Calculated properties

| compound | symmetry | method | field gradient Vzz (Nb) [×10²¹ V/m²] | field gradient's asymmetry (Nb) | quadrupole coupling size (Nb) [MHz] | highest NQR line (Nb) [MHz] | field gradient Vzz (V) [×10²¹ V/m²] | field gradient's asymmetry (V) |
|---|---|---|---|---|---|---|---|---|
| Li3Nb2VO6 | C2/m | r²SCAN+U | -3.87 | 0.37 | 29.9 | 4.93 | -5.99 | 0.97 |